Calculated properties

MgMn2(PO4)2 [P1] was studied in r²SCAN+U shifted to the HSE06 gap, where its direct absorption onset at α = 1 μm⁻¹ equals 6.04 eV, its computed E_onset − E_g equals 1.09 eV, its direct absorption onset at α = 10 μm⁻¹ equals 7.12 eV, its α_dir(589 nm) equals 0.00 per μm and its η_max of an ideal 0.5 μm thick solar cell (direct transitions only) equals 0.0 %. orthorhombic CaAg₇F₁₂ [Immm] was studied in r²SCAN, where its closest Ag–F contact distance equals 2.08 Å and its closest Ca–F contact distance equals 2.26 Å. Within r²SCAN, CaLaNi2Ge4 [Amm2] is found to have a shear modulus μ of 49.2 GPa, a Young's modulus of 125 GPa, a Poisson coefficient of 0.27, a crystallographic density D_x of 6.48 g cm⁻³, a bulk modulus of elasticity of 91.5 GPa and a universal elastic anisotropy (A_U) of 0.19. rhombohedral Mg₄Pd₅Bi₄ [R3m] was studied in r²SCAN, where its 4d orbital population per Pd atom (occupied states) equals 9.5, its E_F-referenced center of mass of the occupied Pd 4d partial DOS equals -3.21 eV, its 6s orbital population per Bi atom (occupied states) equals 1.8, its E_F-referenced center of mass of the occupied Bi 6s partial DOS equals -11.22 eV, its 6p orbital population per Bi atom (occupied states) equals 3.8 and its E_F-referenced center of mass of the occupied Bi 6p partial DOS equals -3.21 eV. Cs2ZrI4Cl2 [C2/m] was studied in r²SCAN+rVV10, where its computed smallest direct gap equals 2.32 eV and its computed E_g (with SOC) equals 2.15 eV. Cu2NiF6 [C2/m] was studied in r²SCAN+U, where its elastic tensor component C46 equals 3.6 GPa. Within r²SCAN, LaPtCu4 [P-6m2] is found to have an imaginary dielectric function ε_2 (interband only) at 0.5 eV of 128, an imaginary dielectric function ε_2 (interband only) at 0.75 eV of 92, an imaginary dielectric function ε_2 (interband only) at 1 eV of 41, an imaginary dielectric function ε_2 (interband only) at 1.25 eV of 21, an imaginary dielectric function ε_2 (interband only) at 1.5 eV of 16 and an imaginary dielectric function ε_2 (interband only) at 2 eV of 13. tetragonal Sr₂MnNbO₆ [I4/m] was studied in r²SCAN+U, where its E_form equals -3.02 eV/atom. Within r²SCAN, monoclinic Ag₂InGa₂ [C2/m] is found to have an E_form of 0.06 eV/atom. orthorhombic Cs₂NaYSb₂ [Ibam] was studied in r²SCAN+rVV10, where its V/N equals 41.3 Å^3/atom. Within r²SCAN, rhombohedral FeIr [R-3m] is found to have a V/N of 13.3 Å^3/atom. tetragonal Fe₂AgAl₃ [P4/mmm] was studied in r²SCAN, where its shear modulus μ equals 70.3 GPa, its Young's modulus equals 176 GPa, its Poisson coefficient equals 0.25, its crystallographic density D_x equals 6.20 g cm⁻³, its bulk modulus of elasticity equals 116 GPa and its universal elastic anisotropy (A_U) equals 0.70. monoclinic C₂H₄Ba₂F₂O₆S₂ [P2₁/c] was studied in r²SCAN+rVV10 shifted to the HSE06 gap, where its direct absorption onset at α = 1 μm⁻¹ equals 8.33 eV, its computed E_onset − E_g equals 0.50 eV, its direct absorption onset at α = 10 μm⁻¹ equals 8.91 eV, its α_dir(589 nm) equals 0.00 per μm and its η_max of an ideal 0.5 μm thick solar cell (direct transitions only) equals 0.0 %. Within r²SCAN+rVV10, cubic Fr₃Sb [Fm-3m] is found to have a V/N of 50.3 Å^3/atom. tetragonal Sc₃AgAl₂ [P4/mmm] was studied in r²SCAN, where its free-carrier plasma frequency equals 3.32 eV, its RMS Fermi velocity equals 3.40 ×10⁵ m/s, its ρλ equals 17.1 ×10⁻¹⁶ Ω m², its minimum plasma frequency equals 3.25 eV, its maximum plasma energy ħω_p equals 3.45 eV and its ρλ product along the best axis equals 14.6 ×10⁻¹⁶ Ω m². Within r²SCAN, cubic YbSiO₃ [Pm-3m] is found to have a V/N of 9.4 Å^3/atom. orthorhombic BaNi₂P₄ [Fddd] was studied in r²SCAN, where its maximum ρλ over the transport axes equals 35.0 ×10⁻¹⁶ Ω m². Within r²SCAN, rhombohedral Hf₂V₃Pt [R-3m] is found to have a 5d orbital population per Hf atom (occupied states) of 3.1, an E_F-referenced center of mass of the occupied Hf 5d partial DOS of -1.84 eV, a 3d orbital population per V atom (occupied states) of 4.0, an E_F-referenced center of mass of the occupied V 3d partial DOS of -1.40 eV, a 5d orbital population per Pt atom (occupied states) of 8.7 and an E_F-referenced center of mass of the occupied Pt 5d partial DOS of -4.69 eV. Within r²SCAN, tetragonal Ta₄Nb₄Rh [I4/mmm] is found to have a CIE L* of 83, a CIE a* of 1, a b* (CIELAB color) of 5 and a chroma C* of 5. tetragonal MgAg₂Al [P4/mmm] was studied in r²SCAN, where its CIE L* equals 86, its CIE a* equals 2, its b* (CIELAB color) equals -2 and its chroma C* equals 3. Within r²SCAN, orthorhombic ruthenium monosilicide [Immm] is found to have a closest Ru–Si contact distance of 2.43 Å and a closest Si–Si contact distance of 2.43 Å. orthorhombic CsCaZrF₇ [Cmcm] was studied in r²SCAN, where its hole mass along the b-axis equals 8.3 m0 and its a-axis hole effective mass equals 15 m0. hexagonal SrAuAs [P6₃/mmc] was studied in r²SCAN, where its imaginary dielectric function ε_2 (interband only) at 0.5 eV equals 9.3, its imaginary dielectric function ε_2 (interband only) at 0.75 eV equals 10, its imaginary dielectric function ε_2 (interband only) at 1 eV equals 9.5, its imaginary dielectric function ε_2 (interband only) at 1.25 eV equals 7.9, its imaginary dielectric function ε_2 (interband only) at 1.5 eV equals 6.1 and its imaginary dielectric function ε_2 (interband only) at 2 eV equals 8.3. Within r²SCAN, hexagonal Hf₃AsP₂ [P6₃/mmc] is found to have a maximum ρλ over the transport axes of 17.4 ×10⁻¹⁶ Ω m². triclinic C₁₃H₁₂ClNO [P-1] was studied in r²SCAN+rVV10, where its mean net atomic charge of C from Bader analysis equals 0.08 e, its mean net atomic charge of H from Bader analysis equals 0.14 e, its mean net atomic charge of O from Bader analysis equals -1.24 e, its mean net atomic charge of N from Bader analysis equals -1.20 e and its mean net atomic charge of Cl from Bader analysis equals -0.27 e. trigonal Rb₃As₂Br₉ [P-3m1] was studied in r²SCAN+rVV10, where its V/N equals 32.2 Å^3/atom. Within r²SCAN, orthorhombic BiInO₄ [Cmmm] is found to have a 6s orbital population per Bi atom (occupied states) of 1.0, an E_F-referenced center of mass of the occupied Bi 6s partial DOS of -8.82 eV, a 6p orbital population per Bi atom (occupied states) of 1.1, an E_F-referenced center of mass of the occupied Bi 6p partial DOS of -3.96 eV, a 5s orbital population per In atom (occupied states) of 0.5 and an E_F-referenced center of mass of the occupied In 5s partial DOS of -4.78 eV. Within r²SCAN, tetragonal TaNb₂Au [P4mm] is found to have a σ_abs/V for a small spherical nanoparticle in water at λ = 400–700 nm of 13 μm²/μm³ and a σ_abs/V for a small spherical nanoparticle in water at λ = 700–1350 nm of 4.0 μm²/μm³. tetragonal BaPd₄SnAs₂ [P4/mmm] was studied in r²SCAN, where its imaginary dielectric function ε_2 (interband only) at 0.5 eV equals 46, its imaginary dielectric function ε_2 (interband only) at 0.75 eV equals 30, its imaginary dielectric function ε_2 (interband only) at 1 eV equals 37, its imaginary dielectric function ε_2 (interband only) at 1.25 eV equals 35, its imaginary dielectric function ε_2 (interband only) at 1.5 eV equals 17 and its imaginary dielectric function ε_2 (interband only) at 2 eV equals 8.8. Within r²SCAN, tetragonal ScMnCu₄Ga₂ [P4/mmm] is found to have a closest Cu–Ga contact distance of 2.57 Å, a closest Mn–Cu contact distance of 2.57 Å and a closest Sc–Cu contact distance of 2.66 Å. orthorhombic Ba₂Au₅Ga₅ [Amm2] was studied in r²SCAN, where its crystallographic density D_x equals 10.3 g cm⁻³. Within r²SCAN, tetragonal SrMgAsF [P4/nmm] is found to have a shear modulus μ of 31.9 GPa, a Young's modulus of 79.6 GPa, a Poisson coefficient of 0.25, a crystallographic density D_x of 4.11 g cm⁻³, a bulk modulus of elasticity of 52.1 GPa and a universal elastic anisotropy (A_U) of 0.37.